Computed values

At the BLYP+D3 level, HSbS$_{2}$ (space group C2/m) shows a formation energy of -0.31 eV/atom.

At the HSE06 hybrid DFT level, Zr2Zn2GaAl (space group P-6m2) shows a formation energy of -0.51 eV/atom.

According to DFT-LDA, ZrAgGa$_{2}$ (space group P4/mmm) (under biaxial strain of +3% in the (001) plane) has a volume of 17.1 Å³/atom.

According to DFT (PBEsol), Ba$_{2}$LuAuO$_{6}$ (space group Fm$\bar{3}$m) has a shear modulus (Hill average) of 85.12 GPa, a Young's modulus (Hill average) of 214.2 GPa, an elastic constant C11 of 304.8 GPa, an elastic constant C12 of 69.35 GPa and an elastic constant C44 of 68.35 GPa.

At the SG4 level, La3In2 (space group Immm) shows a formation energy of -0.44 eV/atom.

According to r2SCAN meta-GGA, ordered Ga$_{0.5}$Al$_{0.5}$N (space group R3m) (4 GPa) has a volume of 10.7 Å³/atom.

At the HSE06 hybrid DFT level, Li$_{3}$Zn (space group P6$_{3}$/mmc) shows a volume of 17.0 Å³/atom.

According to DFT (PBEsol), Zn2CoNi (space group C2/m) has a density of states within about 0.2 eV of the Fermi level of 0.731 states/eV per atom, a mean Fermi velocity of 3.329 10⁵ m/s, a spin polarisation near the Fermi level of -34.71 %, a shear modulus (Hill average) of 60.41 GPa, a Young's modulus (Hill average) of 161.5 GPa and a largest spin moment on one atom of 1.206 μB.